First-principles data

We ran PBE+D3(BJ) on a sheet of Sb2Te3 (+1% biaxial strain in its plane) and found that its CBM depth below vacuum is 4.31 eV.
When a two-dimensional crystal of W2MoS6 is calculated with DFT-PBEsol, the CBM depth below vacuum is 3.93 eV.
We ran HSE06@PBE on a sheet of SnTe (+1.5% uniaxial strain in its plane, at right angles to a shortest lattice vector) (remark: doubtful: the k-points may have missed a band edge, or a crossing of bands) and found that its CBM depth below vacuum is 3.28 eV.
When a two-dimensional crystal of TiSSe (keeping the SnSSe lattice) is calculated with DFT-PBE (remark: doubtful), the CBM depth below vacuum is 5.35 eV.
We ran DFT (r2SCAN) on a two-dimensional crystal of zirconium disulfide and found that its CBM depth below vacuum is 5.23 eV.
We ran HSEsol on a two-dimensional crystal of tin monoxide (uniaxial strain εxx = +2.4%, x ∥ shortest lattice vector) and found that its CBM depth below vacuum is 2.20 eV.
When a sheet of PbO (+1% uniaxial strain along a shortest lattice vector) is calculated with PBE0@PBE, the CBM depth below vacuum is 1.63 eV.
We ran DFT (r2SCAN) on a sheet of Bi2SeTe2 (remark: doubtful) and found that its CBM depth below vacuum is 4.80 eV.
We ran DFT-PBE on a two-dimensional crystal of molybdenum disulfide (+4.5% in-plane biaxial strain) and found that its CBM depth below vacuum is 4.95 eV.
When a two-dimensional crystal of antimony trisulfide (uniaxial strain εxx = +1.6%, x ∥ shortest lattice vector) is calculated with BLYP, the CBM depth below vacuum is 5.01 eV.
When a two-dimensional crystal of Sn2SiGeSe8 (+2.4% in-plane biaxial strain) is calculated with hybrid DFT (HSE06), the CBM depth below vacuum is 5.70 eV.
When a two-dimensional crystal of CrPCl is calculated with DFT (r2SCAN) (remark: doubtful), the CBM depth below vacuum is 5.44 eV.
When a two-dimensional crystal of Hf3Se5Te (-1.2% in-plane biaxial strain) is calculated with DFT-PBE, the CBM depth below vacuum is 4.91 eV.
When a sheet of GeGaSbTe4 is calculated with rSCAN (remark: doubtful), the CBM depth below vacuum is 5.15 eV.
We ran DFT-PBE on a sheet of InS (-0.5% biaxial strain in its plane) and found that its CBM depth below vacuum is 3.75 eV.
When a two-dimensional crystal of In2SeS (+2% in-plane biaxial strain) is calculated with HSE03 (remark: doubtful), the CBM depth below vacuum is 4.69 eV.
We ran MS2 on a two-dimensional crystal of germanium monosulfide (+1% in-plane biaxial strain) and found that its CBM depth below vacuum is 3.36 eV.
We ran DFT (LDA) on a two-dimensional crystal of H4MgCdO4 and found that its CBM depth below vacuum is 1.85 eV.
When a two-dimensional crystal of GaSb3SeTe5 is calculated with DFT-PBEsol (remark: doubtful), the CBM depth below vacuum is 4.69 eV.
When a two-dimensional crystal of tungsten disulfide is calculated with DFT-PBE, the CBM depth below vacuum is 3.69 eV.
We ran DFT (r2SCAN) on a two-dimensional crystal of boron antimonide and found that its CBM depth below vacuum is 4.22 eV.
We ran HSEsol on a sheet of HAlO2 (remark: doubtful: the run may have ended in a false, metastable or unconverged electronic or spin state) and found that its CBM depth below vacuum is 1.18 eV.
We ran DFT (r2SCAN) on a two-dimensional crystal of WSeTe (+1.5% in-plane biaxial strain) (remark: doubtful) and found that its CBM depth below vacuum is 3.56 eV.
We ran DFT (r2SCAN) on a two-dimensional crystal of W2Mo2S5Se3 (εyy = +3.6%, other strain components zero, y in-plane and ⊥ shortest lattice vector) (remark: doubtful) and found that its CBM depth below vacuum is 4.09 eV.
When a two-dimensional crystal of mercuric bromide is calculated with HSE06@PBE, the CBM depth below vacuum is 4.53 eV.
When a two-dimensional crystal of Sc2PCl2I is calculated with DFT-PBE, the CBM depth below vacuum is 3.69 eV.
When a two-dimensional crystal of WMoTe4 (+2.4% in-plane biaxial strain) is calculated with HSE06@PBE, the CBM depth below vacuum is 3.52 eV.
When a two-dimensional crystal of bismuth telluride is calculated with PBEsol+D3(BJ), the CBM depth below vacuum is 4.36 eV.
When a two-dimensional crystal of Mo4S6TeSe (-1.5% in-plane biaxial strain) is calculated with DFT-PBEsol (remark: doubtful), the CBM depth below vacuum is 4.40 eV.
When a two-dimensional crystal of Hf3TiSSe7 (+2% in-plane biaxial strain) is calculated with DFT (LDA), the CBM depth below vacuum is 5.56 eV.
We ran DFT-PBEsol on a two-dimensional crystal of gallium(II) sulfide and found that its CBM depth below vacuum is 3.99 eV.
We ran DFT (r2SCAN) on a two-dimensional crystal of AsSbSeTe2 and found that its CBM depth below vacuum is 3.99 eV.